Calculated properties

compound & space group & case & theory & remark & top zone-centre optical mode [cm-1] \\
\hline
Fr2MoOCl5 & I4mm & - & HSE06 & without LO-TO splitting & 1015 \\
tungsten diarsenide & P-6m2 & - & BEEF-vdW & without LO-TO splitting & 300 \\
isoferroplatinum (FePt3) & - & ε = +3% along [110], all other strain components zero & HSE06 & not the ground state; without LO-TO splitting & 183 \\
ZrRuS & F-43m & - & PET-OMat-S (machine-learned potential) & without LO-TO splitting & 232 \\